{"formula": "TiIrCo4", "sg": "F-43m", "xc": "MACE-MPA-0 (machine-learned potential)", "G_VRH [GPa]": 89.97, "polycrystalline Young's modulus (Hill) [GPa]": 236.0, "elastic tensor component C11 [GPa]": 325.7, "elastic tensor component C12 [GPa]": 150.5, "elastic tensor component C44 [GPa]": 91.58, "Hill-averaged Poisson ratio": 0.312}
{"formula": "Zr₂TiGeO₈", "sg": "Cmmm", "case": "P substituting for O (PO) (next to 1 Ge and 2 Zr), on 1 of 32 sublattice sites", "xc": "PBEsol", "energy of substitution [eV]": 7.0}
{"formula": "Nb₄Pt₅Ge₅", "sg": "P1", "xc": "r²SCAN", "theoretical largest spacing between adjacent energy levels near the Fermi level [eV]": 0.985, "theoretical ε(lowest unoccupied) − ε(highest occupied) [eV]": 0.985}
{"formula": "Ge₂PtS₂Te₂", "sg": "C2/m", "case": "free-standing 2D crystal, 2-layer", "xc": "BEEF-vdW", "theoretical bandgap energy [eV]": 0.6}
{"formula": "ZrCrNi4", "sg": "F-43m", "case": "Ta substituting for Zr, 1 in 4", "xc": "OFR2", "remark": "not the ground state; doubtful: it includes the strain energy of another functional's geometry", "energy of substitution [eV]": 0.7}
{"formula": "CdHg₄Se₂Te₃", "sg": "I4̄m2", "xc": "HSEsol", "theoretical bandgap energy [eV]": 0.0}
{"formula": "Ni4CuIn", "sg": "F-43m", "xc": "optB88-vdW", "remark": "not the ground state; doubtful", "N(E) within ~0.4 eV of EF [states/eV per atom]": 0.977}
{"formula": "Cs2PdH2", "sg": "Pnnm", "case": "(001) surface, 8.1 Å film", "xc": "r²SCAN", "theoretical minimum direct energy gap [eV]": 1.932}
{"formula": "Ga₃Al₂NP₄", "sg": "Cm", "case": "(010) facet, 7.5 Å thick film", "xc": "rMS-RPBEl", "remark": "doubtful: it includes the strain energy of another functional's geometry", "γ_surf [J/m^2]": 0.7}
{"formula": "NbSe2I2", "sg": "C2/m", "case": "sheet, 2 layers", "xc": "rev-vdW-DF2", "theoretical minimum direct energy gap [eV]": 1.021}
{"formula": "HfZr2N", "sg": "Immm", "case": "neutral Hf vacancy, 36-atom cell", "xc": "r²SCAN", "mean outward displacement of first-shell atoms from the defect site [angstrom]": 0.001, "maximum displacement of a host atom from its unrelaxed position [angstrom]": 0.058}
{"formula": "Zr4PdAg", "sg": "P4/mmm", "case": "neutral Pd-on-Ag antisite, 24-atom cell, from the pure elements", "xc": "r²SCAN", "ΔEf [eV]": -1.0}
{"formula": "Sc₇AlN₈", "sg": "Pmmm", "case": "C substituting for N (CN) (site 1 of 4), on 1 of 16 sublattice sites", "xc": "r2SCAN+D3(BJ)-ATM", "energy of substitution [eV]": 4.2}
{"formula": "Ca₃La₄", "sg": "I4/mmm", "case": "(101) facet, 11.1 Å thick film", "xc": "SOGGA", "work function Φ [eV]": 2.8}
{"formula": "MgPdF₆", "sg": "R3̄", "case": "Na substituting for Mg (NaMg), on 1 of 4 sublattice sites", "xc": "r²SCAN", "lattice parameter a [angstrom]": 4.981, "cell length c [angstrom]": 13.71, "average of the 6 shortest interatomic distances from the doping site [angstrom]": 2.177, "relative change in mean atomic volume [%]": 2.393}
{"formula": "silica", "sg": "C2/m", "xc": "PBEsol", "bulk elastic modulus [GPa]": 238, "experiment": "SiO2 (amorphous, fused silica): bulk modulus 36.6 GPa"}